single titanium adatom on gold (111) subjected to 3% in-plane biaxial compression by r2SCAN+rVV10 (remark: this method missed its lab check on metal adatoms; probably depends on the cell's size; one such structure, met by chance) → adsorption energy relative to the gas-phase atom after incorporation into or restructuring of the surface -4.952 eV
lone niobium adatom on monolayer WSe2 by r2SCAN+rVV10 (remark: this method missed its lab check on metal adatoms; one such structure, met by chance) → adsorption energy relative to the gas-phase atom after incorporation into or restructuring of the surface -3.751 eV
a single C adatom on monolayer 1T-ZrS2 by r2SCAN+rVV10 (remark: not checked against measurements; one such structure, met by chance) → adsorption energy relative to the gas-phase atom after incorporation into or restructuring of the surface -4.044 eV
lone Pt adatom at a step of Al(100) whose edge runs along a close-packed row by r2SCAN+rVV10 (remark: this method missed its lab check on metal adatoms; one such structure, met by chance) → adsorption energy relative to the gas-phase atom after incorporation into or restructuring of the surface -7.598 eV